At the PBE level, the (010) surface of Pt2GeSi [Pmc21] (6.0 Å film) (remark: doubtful: it includes the strain energy of another functional's geometry) shows a surface energy γ of 1.70 J/m^2.
At the r2SCAN level, the (001) surface of HfTe2 [Fd-3m] (8.4 Å film) shows a surface energy γ of 0.40 J/m^2.